Computed values

RPBE//rev-vdW-DF2 run on surface reaction NH₃* + O* ⟶ NH₂* + OH* on the Rh(211) slab (remark: a lower minimum lies just before the saddle) finished: ΔE‡ from the separately adsorbed reactants = 0.86 eV
rev-vdW-DF2 run on elementary step cyclo[C(CHC)CHCHCHCH]* + O* -> cyclo[C(CHC)CCHCHCH]* + OH* on the Ir(111) surface (remark: this method missed its lab check; the barrier may be too low, as DFT didn't follow the whole path) finished: ΔE‡ from the separately adsorbed reactants = 1.50 eV
rev-vdW-DF2 run on the reaction CH2CH(CH)O* + O* → CH2CH(C)O* + OH* on Mo(111) (remark: this method missed its lab check) finished: ΔE‡ from the separately adsorbed reactants = 1.09 eV
r2SCAN+rVV10//rev-vdW-DF2 run on surface reaction RuCl₄* + B* ⟶ RuCl₃* + BCl* on the Ru(0001) slab (remark: the same calculation in rev-vdW-DF2 missed its lab check; the saddle is only one stage's, and another may be higher; DFT didn't follow the whole path) finished: ΔE‡ from the separately adsorbed reactants = 0.70 eV
rev-vdW-DF2 run on step MoO(OH)* + H* → MoO* + H₂O* on Mo₃Si(110) with Si termination (remark: this method missed its lab check; the saddle is only one stage's, and another may be higher; DFT didn't follow the whole path) finished: ΔE‡ from the separately adsorbed reactants = 1.11 eV
rev-vdW-DF2 run on surface reaction H₂O* + Cl* → HCl* + OH* on the Si-terminated (112) surface of tetragonal MoSi₂ (remark: this method missed its lab check; a lower minimum lies just before the saddle; the top lies below the separated reactants or products) finished: ΔE‡ from the separately adsorbed reactants = 0.27 eV
rev-vdW-DF2 run on the reaction AlH(CH3)2Cl* + Ti(CH3)Cl2* → Ti(CH3)2Cl2* + AlH(CH3)Cl* on Al-terminated γ-TiAl(110) (remark: this method missed its lab check; a bond is so stretched that an adsorbate may be little more than its pieces; close to its periodic image, so may depend on the cell's size; a lower path, on which other bonds change too, may exist; the barrier may be far too high, as the path may not begin at the reactant's lowest pose; only an estimate, as no saddle converged) finished: ΔE‡ from the separately adsorbed reactants = 0.76 eV
RPBE//rev-vdW-DF2 run on Langmuir–Hinshelwood step WOCl₄* + AlH₂* → WOCl₃* + AlH₂Cl* on W(110) (remark: close to its periodic image, so may depend on the cell's size; the barrier may be far too high, as the path may not begin at the reactant's lowest pose; only an estimate, as no saddle converged) finished: ΔE‡ from the separately adsorbed reactants = 0.58 eV